Calculations on monoclinic Ag₄CaBaS₄ (C2/m, monoclinic) with r²SCAN yield a mean nearest-neighbour (NN) distance of calcium for a coordination number of 6 of 2.945 Å and a mean nearest-neighbour (NN) distance of barium for a coordination number of 6 of 3.062 Å.